According to GGA-PBE, zinc indium selenide (ZnIn2Se4) (#39) has an average electron effective mass of 0.11 mₑ.
According to MACE-MPA-0 (machine-learned potential), lead germanide (PbGe7) (#156) has a frequency of the lowest Γ-point optical mode (negative values denote imaginary frequencies) of 36.13 cm^-1.
At the PET-MAD-S 1.6 (machine-learned potential) level, intermetallic CoCuSn2 (#187) (-2% strain applied along the [11-20] axis) shows an energy difference ΔE with respect to the unstrained lattice of 1.050 meV atom⁻¹ and a uniaxial stress (+ tensile, − compressive) of -1.039 GPa.
At the rev-vdW-DF2 level, HfSSe (#156) shows a polycrystalline shear modulus in the Voigt-Reuss-Hill approximation of 25.82 GPa, a Hill Young's modulus EH of 62.60 GPa, a second-order elastic constant C11 of 130.2 GPa, a second-order elastic constant C12 of 25.50 GPa and a second-order elastic constant C13 of 8.52 GPa.
According to GGA-PBEsol, barium titanium tantalum oxide (Ba2TiTaO6) (#123) has a near-Fermi-level density of states (DOS, window half-width ≈ 0.2 eV) of 0.214 states/eV per atom, a polycrystalline shear modulus in the Voigt-Reuss-Hill approximation of 110.5 GPa, a Hill Young's modulus EH of 275.6 GPa, a second-order elastic constant C11 of 353.7 GPa, a second-order elastic constant C12 of 104.6 GPa and a second-order elastic constant C13 of 100.2 GPa.
At the SevenNet-0 (machine-learned potential) level, ordered Hf0.75Zr0.25O2 (#115) shows a mean atomic volume of 11.4 Å^3/atom.
At the LAK level, ordered CsI0.5Br0.5 (#225) shows a mean atomic volume of 45.2 Å^3/atom.
According to GGA-PBE, ordered PtGe0.25Si0.75 (#6) (+1.2% strain applied along the [100] axis) has a near-Fermi-level density of states (DOS, window half-width ≈ 0.2 eV) of 0.238 states/eV per atom, an energy difference ΔE with respect to the unstrained lattice of 1.143 meV atom⁻¹ and a uniaxial stress (+ tensile, − compressive) of 1.801 GPa.
According to GGA-PBE, WTi3CN3 (P3m1) has a near-Fermi-level density of states (DOS, window half-width ≈ 0.2 eV) of 0.654 states/eV per atom.
According to DFT-LDA, indium gallium yttrium nitride (In2GaYN4) (#6) (remark: doubtful: it includes the strain energy of another functional's geometry) has an E_f of -0.71 eV/atom.
At the MACE-MPA-0 (machine-learned potential) level, SbInS2 (#187) shows a frequency of the lowest Γ-point optical mode (negative values denote imaginary frequencies) of -31.05 cm^-1.
According to EAM (force field), CoPtNiAl (Pmmm) (remark: without LO-TO splitting) has a highest phonon wavenumber at q = 0 (without LO–TO splitting) of 316 cm^-1.
At the PET-OMAD-S (machine-learned potential) level, indium aluminum arsenide (InAl2As3) (#156) shows a compression modulus of 62 GPa.
At the AM05 level, a free-standing 2D crystal of lithium vanadium iodide (LiVI4) (remark: not the ground state) shows a largest single-site spin moment (m_max) of 2.178 μ_B.
According to DFT-LDA, cubic TlCsCl3 (#225) (uniaxial [111] strain of +3%, laterally clamped) has an average electron effective mass of 0.20 mₑ.
At the GGA-PBEsol level, a free-standing 2D crystal of niobium sulfide (NbS2) shows a frequency of the lowest Γ-point optical mode (negative values denote imaginary frequencies) of 228.5 cm^-1.
According to GGA-PBEsol, CoAg2Cu2 (R3m) (+0.5% biaxial strain in the (0001) plane) has a strain perpendicular to the (0001) plane of -0.408 %.
At the PET-OMat-S+D3(BJ) (machine-learned potential) level, ordered HfS1.6Se0.4 (#164) shows a frequency of the lowest Γ-point optical mode (negative values denote imaginary frequencies) of 15.48 cm^-1.
According to GGA-PBEsol, TiSiO4 (#65) has a lattice constant a of 6.239 Å, a b of 6.294 Å, a c lattice constant of 2.786 Å, a mass density of 4.249 g/cc, a mean nearest-neighbour distance of 1.826 Å and a minimum first-shell distance around Ti of 1.913 Å.
According to DFT-LDA, zinc gallium aluminum oxide (ZnGaAlO4) (#74) (+4.5% (100) biaxial strain, out-of-plane dimension fixed) has an energy difference ΔE with respect to the unstrained lattice of 55.28 meV atom⁻¹ and a half-trace of the in-plane stress tensor (compression negative) of 18.35 GPa.
At the PBE+U level, CdZnV2O7 (C2) (remark: doubtful) shows an average electron effective mass of 1.67 mₑ.
According to GGA-PBEsol, gallium aluminum antimonide (GaAl2Sb3) (#9) has a calculated lowest direct band-gap energy E_dir of 0.895 eV.
At the PET-OMat-S+D3(BJ) (machine-learned potential) level, K4PbCSe (R3m) shows a second-order elastic constant C11 of 18.92 GPa, a second-order elastic constant C12 of 12.47 GPa, a second-order elastic constant C13 of 4.23 GPa, a second-order elastic constant C33 of 15.96 GPa and a second-order elastic constant C44 of -7.96 GPa.
According to GGA-PBEsol, sodium magnesium arsenide (NaMgAs) (#129) (-1.5% strain applied along the [100] axis) has a frequency of the lowest Γ-point optical mode (negative values denote imaginary frequencies) of 89.90 cm^-1.